{"compound": "clean m-ZrO2(-111)", "system": "O atom (bonded to H and C, and to Zr of the surface; donating an H bond to O) of intact adsorbed hexafluoroacetylacetone (enol), surface concentration Γ = 0.75 nm⁻²", "method": "HSE06 ΔSCF on r2SCAN+rVV10 geometries", "remark": "its lab check passed, but had no case like this; at best metastable, as a reacted form is lower", "core-level O 1s binding energy (from the vacuum level of the adsorbate-free surface, calibrated to one measured line) [eV]": 538.44, "core-level O 1s binding-energy shift (relative to the substrate's own line) [eV]": 3.26}
{"compound": "the reaction Al(CH3CH(CH2)CH3)2(Me-amd)* → Al(CH3CH(CH2)CH3)(Me-amd)* + CH3CH(CH2)CH3* on Al-terminated θ-CuAl2(001)", "system": "Me-amd: N,N'-dimethylacetamidinate", "method": "harmonic transition-state theory on optB88-vdW//rev-vdW-DF2", "remark": "the same calculation in rev-vdW-DF2 missed its lab check on barriers", "log10 of the forward rate constant in s⁻¹ (200 °C)": 3.6, "log10 of the forward rate constant in s⁻¹ (300 °C)": 5.1, "log10 of the forward rate constant in s⁻¹ (400 °C)": 6.1, "log10 of the backward rate constant in s⁻¹ (300 °C, per site at unit coverages)": 3.2, "log10 of the reaction probability per collision from the gas (300 °C)": 0.0}
{"compound": "In-Ga-Zn oxide (amorphous, 5:1:6 metal atomic ratio)", "system": "O atom (neighbours Ga at 1.84 Å (which has 4 O), In at 2.13 Å (6 O), In at 2.27 Å (6 O); 3.88 Å from the defect) at an O vacancy holding one H (charge +1; as H on metal; the missing O was bonded to 1 In, 1 Ga and 1 Zn; nearest metals Ga at 1.8 Å, Zn at 2.0 Å, In at 2.5 Å, Zn at 3.3 Å and In at 3.8 Å)", "method": "HSE06 ΔSCF on r2SCAN geometries", "remark": "not checked against measurements; a learned potential made the glass; without the cell's charged background, about 0.2 eV higher per unit of positive charge", "core-level O 1s binding-energy shift (relative to its element's mean in the defect-free film) [eV]": 0.13}
{"compound": "dissociative electron attachment to gas-phase MoF4Cl2 yielding MoF4Cl⁻ + Cl", "method": "B2GP-PLYP-D3(BJ)//ωB97X-D3(BJ)", "remark": "not checked against measurements", "thermochemical threshold energy at 0 K [eV]": -1.58}
{"compound": "amorphous Ga2O3", "system": "O atom (bonded to 3 Ga; 3.04 Å from the defect) at an O vacancy holding one H (charge -1; as H on metal; the missing O was bonded to 3 Ga; nearest metals Ga at 1.6 Å, Ga at 1.9 Å, Ga at 2.4 Å, Ga at 3.2 Å and Ga at 3.5 Å)", "method": "HSE06 on r2SCAN geometries", "remark": "such values missed their lab check; a learned potential made the glass; metals trap two of the electrons, and in HSE06 such forms are almost never as stable as charge +1", "quadrupole coupling C_Q of ¹⁷O [MHz]": 5.56}
{"compound": "AlN", "space_group": "P63mc", "system": "cleavage through a sheet of interstitial He in the (10-10) plane, wurtzite structure, 1.62 He per nm² or 1 per 4 primitive cells of the plane, neutral cell, cut between atomic planes 1.79 Å apart, with Al and N outermost on both sides", "method": "r²SCAN", "rigid separation energy (rigidly separated, far apart) [J/m²]": 5.803}
{"compound": "N-doped amorphous In-Ga-O (one N_O, In:Ga = 1:5)", "system": "O site, first coordination shell in the undefected structure: 3 Ga at 1.83, 1.95, 1.95 Å", "method": "HISS", "remark": "a learned potential made the glass; not checked against measurements, and a related check on crystals missed; a single hole may be bound too weakly; one site in one model", "transition level below conduction band (+1/0) [eV]": 1.71, "transition level below conduction band (0/-1) [eV]": 0.77, "transition level above valence band (+1/0) [eV]": 2.41, "transition level above valence band (0/-1) [eV]": 3.35}
{"compound": "single Mo adatom on a pseudomorphic two-layer Pd film on Mo(110)", "method": "r2SCAN+rVV10", "remark": "this method missed its lab check on metal adatoms; a lower site may have been missed; the adatom is metastable, as it's lower once it enters or rearranges the surface; the adatom is partly embedded, or the surface buckles under it; the added element's arrangement is assumed", "adsorption energy from the free atom (negative if bound) [eV]": -4.036}
{"compound": "hydroxyl-terminated α-Al2O3(0001) at a bridging OH coverage of 15.3 nm⁻²", "system": "C atom (in C4H10AlO; bonded to 3 H and C; one of 2 alike) of the adsorbed product of the step O-H* + AlMe2(OiPr) → O-AlMe(OiPr)* + CH4, surface concentration Γ = 0.73 nm⁻²", "method": "r2SCAN on r2SCAN+rVV10 geometries", "remark": "the product may have lower forms", "Bader charge of C (ground state) [e]": -0.01, "Bader charge of C (with the core hole, counting its charge) [e]": -1.11, "adsorbate's gain of Bader electrons with the core hole (which overstates the charge transfer)": 0.07, "range of the initial-state C 1s shifts over the like atoms (highest less lowest) [eV]": 0.28}
{"compound": "low quartz (SiO2)", "system": "pair made of tin at the silicon position and carbon at the oxygen position (Sn_Si–C_O), charge -1, spin 1/2, about C1 symmetry, nucleus: O with 2 Si at 1.60 to 1.61 Å, 3.22 Å from the atom with the most spin", "method": "HSE06", "net p spin on the atom (in its PAW sphere) [electrons]": 0.004}
{"compound": "Ni2Si", "space_group": "#62", "system": "cobalt at the silicon position (Co_Si)", "method": "r²SCAN", "relaxation volume (192-site supercell) [Å³]": 0.7, "distance from the defect atom to the nearest Ni atom [Å]": 2.36, "displacement of the Co defect atom from the center of its site [Å]": 0.19, "Bader charge of the Co defect atom [e]": 0.27, "local magnetic moment of the Co defect atom along the cell's [μB]": 1.97}
{"compound": "bare Cu(111)", "system": "surface Cu atom (bonded to 9 Cu, and to Br of the adsorbate; level with the adsorbate-free surface's top heavy atom; one of 4 alike) beside intact adsorbed TiBr4, coverage 1.14 per nm²", "method": "r2SCAN on r2SCAN+rVV10 geometries", "Bader charge of Cu (ground state) [e]": 0.08, "Bader charge of Cu (with the core hole, counting its charge) [e]": 0.58}
{"compound": "In-Ga-Zn oxide (amorphous, 1:3:2 metal atomic ratio)", "system": "O atom (bonded to 1 In, 1 Ga and 1 Zn at 1.81 to 2.17 Å), pristine, quenched model 7", "method": "r²SCAN", "remark": "such values missed their lab check; a learned potential made the glass", "quadrupole coupling C_Q of ¹⁷O [MHz]": 4.69, "field-gradient asymmetry η": 0.75}
{"compound": "symmetrical Σ = 13 (320)[001] tilt boundary in f.c.c. rhodium", "method": "r2SCAN + Landauer transport", "remark": "this method missed its lab check", "specific resistance [fΩ m²]": 0.239, "mean electron reflection probability [%]": 36.0, "Landauer conductance per area [×10¹⁵ S/m²]": 1.502}
{"compound": "Co(EtCp)2 adsorbed on Si-terminated CoSi2(111)", "method": "optB88-vdW//rev-vdW-DF2", "remark": "the same calculation in rev-vdW-DF2 missed its lab check on binding energies", "harmonic free energy of adsorption at 10 Pa (200 °C) [eV]": -0.36, "harmonic free energy of adsorption at 10 Pa (300 °C) [eV]": -0.05, "harmonic free energy of adsorption at 10 Pa (400 °C) [eV]": 0.26}
{"compound": "a-InGaZnO4 (cooling rate 270 K/ps)", "system": "O atom (neighbours Zn at 1.97 Å (which has 4 O), Zn at 1.97 Å (4 O), Zn at 2.05 Å (4 O), In at 2.20 Å (6 O)), pristine, quenched model 4, 1 eV broadening, energies calibrated against the measured ZnO peak", "method": "r2SCAN with a full core hole", "remark": "not checked against measurements; a learned potential made the glass", "peak cross-section of the O K-edge absorption (1st of 3 peaks) [Mb]": 1.13, "peak cross-section of the O K-edge absorption (2nd of 3 peaks) [Mb]": 0.40, "peak cross-section of the O K-edge absorption (3rd of 3 peaks) [Mb]": 0.45}
{"compound": "gaseous CClBr3⁺", "system": "doublet, rearranged, cation of: tribromochloromethane", "method": "ωB97X-D3(BJ)", "remark": "the ion is at best metastable", "C-Cl distance [Å]": 1.703, "shortest C-Br distance [Å]": 1.875}
{"compound": "the reaction Sc(N(CH3)2)3(g) + 3/2 [AlI3]2(g) + 3 H2(g) → Al3Sc(s) + 3 HCN(g) + 3 CH4(g) + 9 HI(g)", "method": "ωB97M-V with measured sublimation enthalpies and rev-vdW-DF2's formation energy of the solid", "remark": "this method missed its lab check", "reaction enthalpy at 298 K [eV]": 11.61}
{"compound": "gas-phase dissociative electron attachment e⁻ + GaMe2(dmae) → GaMe(dmae) + CH3⁻", "system": "dmae: 2-dimethylaminoethoxo", "method": "ωB97M-V//ωB97X-D3(BJ)", "remark": "not checked against measurements", "thermochemical threshold energy at 0 K [eV]": 3.27}
{"compound": "α-AlF3(01-12) at its sixfold site", "system": "ligand transfer F* + BCl3 → Cl* + BFCl2, which hands Cl to a top Al atom (originally bonded to 6 F), 1.92 nm² cell", "method": "transition-state theory on rev-vdW-DF2//r2SCAN+rVV10", "remark": "r2SCAN+rVV10 missed its lab check on barriers; a lower path may exist; a more strongly bound state lies off this path", "log10 of the rate constant of crossing the barrier in s⁻¹ (from the adsorbed state, 150 °C)": 3.3, "log10 of the rate constant of crossing the barrier in s⁻¹ (from the adsorbed state, 250 °C)": 5.1, "log10 of the rate constant of crossing the barrier in s⁻¹ (from the adsorbed state, 350 °C)": 6.3}
{"compound": "3C-SiC", "space_group": "F-43m", "system": "Gd on Si's site, charge -1, no free-carrier scattering", "method": "HSE06 (partly with r2SCAN force constants) + T-matrix and Boltzmann transport", "remark": "the same calculation in r2SCAN missed its lab check on dopants that give free carriers; the defect's scattering is probably a little low; from a small supercell, whose images affect the defect strongly", "threshold defect concentration (lowering the lattice thermal conductivity at 300 K by 10%) [cm⁻³]": 1.9e+18, "threshold defect concentration (lowering the lattice thermal conductivity at 300 K by 50%) [cm⁻³]": 3.5e+19}
{"compound": "β-Si3N4", "space_group": "P63/m", "system": "C on Si's site, charge +1, spin 1/2, about Cs symmetry, nucleus: Si with 4 N at 1.73 to 1.75 Å, 3.34 Å from the atom with the most spin, mean of 2 alike", "method": "PBEsol on HSE06 geometries", "net spin on the atom (in its Voronoi cell) [electrons]": 0.001}
{"compound": "threefold-coordinated C atom (Si_3≡C•) near the interface of SiO2 on polar 4H-SiC faces", "system": "0.8 Å into the 4H-SiC from interface 2, the C face, (000-1), of 4H-SiC against SiO2, total charge 0, reaction: C-H → bare C + H in a nearby bond", "method": "HSE06", "remark": "one path at one site in one model; this method missed its lab check", "forward barrier [eV]": 3.64, "reverse barrier [eV]": 0.16, "reaction energy (final less initial state) [eV]": 3.48}
{"compound": "c-[CCHCH(O)CH2CH2CH]* + O* → c-[CCCH2CH2CH(O)CH]* + OH* on W(110)", "method": "r2SCAN+rVV10//rev-vdW-DF2", "remark": "the same calculation in rev-vdW-DF2 missed its lab check", "activation barrier from the separately adsorbed reactants [eV]": 1.17}